Computed values

When LaIr in R-3m is calculated with HSE06, the formation enthalpy is -0.65 eV atom⁻¹.